{"formula": "TaNb2Si6", "sg": "C222", "xc": "PBE", "mean separation ⟨d⟩ between niobium and its 10 closest neighbors [Å]": 2.713}